DFT results

H1 O2 Tl1(01-15) surface (space group #160)
functional: r²SCAN+rVV10
remark: may be polar
surface energy: 0.75 J m-2

Ca1 Li3 N4 P1 Sr1(100) surface (space group #4)
functional: r2SCAN
surface energy: 1.10 J m-2

Cs1 S3 Sc2(01-13) surface (space group #164)
functional: r2SCAN
surface energy: 0.49 J m-2

Be1 Cd3 S4(102) surface (space group #121)
functional: r2SCAN
surface energy: 0.48 J m-2

B6 Hf2 Y1(30-32) surface (space group #191)
functional: r2SCAN
surface energy: 2.86 J m-2

CoAlO3 (space group C2/m), (100) surface, no spin
functional: r2SCAN
surface energy: 1.25 J m-2

Sc2ZrO4 (space group Cmcm), (110) surface
functional: r2SCAN
surface energy: 1.18 J m-2

B6 Y1(110) surface (space group #221)
functional: r2SCAN
surface energy: 1.65 J m-2

Nb2 Se4 Sr1(120) surface (space group #19)
functional: r2SCAN
surface energy: 0.84 J m-2

FeB-type TiSi(110) surface (space group #62)
functional: r2SCAN
surface energy: 1.91 J m-2

Y2Zr2O7 (space group Fd-3m), (111) surface
functional: PBEsol
remark: may be polar
surface energy: 1.31 J m-2

MgV2O4 (space group I41/amd), (001) surface
functional: r2SCAN
remark: may be polar
surface energy: 1.43 J m-2

MnFe4Ga (space group P-1), (01-1) surface
functional: r2SCAN
surface energy: 1.91 J m-2

HfZrFe4Si2 (space group P4/mmm), (001) surface, no spin
functional: PBEsol
remark: may be polar
surface energy: 2.81 J m-2

Sr2Th3Si3C (space group P63/mcm), (0001) surface, another cut
functional: r2SCAN
surface energy: 0.99 J m-2

Ir1 La1 O3(210) surface (space group #62)
functional: r2SCAN
surface energy: 1.45 J m-2

Ba1 Ir1 Sb2(010) surface (space group #63)
functional: r²SCAN+rVV10
surface energy: 0.77 J m-2

Ac3 O4(10-11) surface (space group #162)
functional: r2SCAN
remark: may be polar
surface energy: 0.76 J m-2

Al1 Re1 Si1(001) surface (space group #129)
functional: r2SCAN
surface energy: 2.24 J m-2

Ge1 Ru4 Sn1 Zn2(100) surface (space group #123)
functional: r²SCAN+rVV10
surface energy: 2.01 J m-2

Mo3 Ni1 Si4(10-11) surface (space group #146), treated as non-magnetic
functional: r2SCAN
surface energy: 1.95 J m-2

Ni1 Te3(001) surface (space group #58), treated as non-magnetic
functional: r²SCAN+rVV10
surface energy: 0.41 J m-2

Al13 Ge2 Zr5(123) surface (space group #82)
functional: r2SCAN
surface energy: 1.37 J m-2

C1 Ge3 Nb5(10-12) surface (space group #193)
functional: r²SCAN+rVV10
surface energy: 2.48 J m-2

MoC (space group Immm), (105) surface
functional: PBEsol
surface energy: 2.82 J m-2

CdTe2 (space group Pa-3), (110) surface
functional: r²SCAN+rVV10
surface energy: 0.47 J m-2

Ir3 La5 Y1(001) surface (space group #8)
functional: r2SCAN
surface energy: 0.31 J m-2

Al1 Be10 Cl3 F20(110) surface (space group #5)
functional: r2SCAN
surface energy: 0.17 J m-2

Hf1 Zn1(211) surface (space group #221)
functional: r2SCAN
surface energy: 2.05 J m-2

IrPt3Si2 (space group P-62m), (11-22) surface
functional: r2SCAN
surface energy: 1.47 J m-2

Au2 Ca5 Pb4(111) surface (space group #55)
functional: r2SCAN
surface energy: 0.73 J m-2

Mo3 N6 Zr1(111) surface (space group #31)
functional: r2SCAN
surface energy: 2.46 J m-2